Calculated properties

Within LC-ωPBE, a Ge-centred dangling bond with Si₂Ge back-bonds near the SiO2/Si0.75Ge0.25(001) interface with Si0.75Ge0.25 at its own relaxed lattice constant (1.4 Å into the Si0.75Ge0.25 from interface 1, total charge 0, reaction: Ge• + H2O → Ge-OH + H) (remark: one path at one site in one model; the bonds that change differ from those named; the released atom ends up bonded, not free; not checked against measurements) is found to have an energy of the initial state relative to the neutral dangling bond alone and H2O in the gas of 0.29 eV. Within r²SCAN, a near-interface Ga dangling bond with three As back-bonds at HfO2/GaAs(110) (1.0 Å into the GaAs from interface 2, the lower (110) face of GaAs against HfO2, total charge 0, reaction: Ga• + H2O → Ga-OH + H) (remark: one path at one site in one model; the released atom ends up bonded, not free; the reactants have a lower arrangement; not checked against measurements) is found to have an energy of the initial state relative to the neutral dangling bond alone and H2O in the gas of -0.06 eV. Within r²SCAN, a Si dangling bond back-bonded to three O atoms near the SiO2/Si(110) interface (4.3 Å into the amorphous SiO2 from interface 2, total charge 0, reaction: Si• + H2O → Si-OH + H) (remark: one path at one site in one model; an end point may not be fully relaxed; not checked against measurements) is found to have an energy of the initial state relative to the neutral dangling bond alone and H2O in the gas of -0.12 eV.